Formula & Space group & Case & Theory & Remark & Surface energy γ [J/m^2] & expt. \\
\hline
Pd & Fm-3m & (111) surface, 6.7 Å film & PBE & doubtful: it includes the strain energy of another functional's geometry & 1.33 & Pd (fcc, Fm-3m): mean surface energy 2.1 J/m² \\
ScZnAlO4 & R3m & (11-20) surface, 6.4 Å film & PBE & doubtful: it includes the strain energy of another functional's geometry & 1.04 & - \\
orthorhombic AgCu$_2$Sn & Cmcm & (001) surface plane, 4.4 Å film & PBEsol & - & 0.99 & - \\
monoclinic ordered PtGe$_{0.5}$Si$_{0.5}$ & P2$_1$/m & (010) surface plane, 5.5 Å film & PBEsol & - & 1.53 & - \\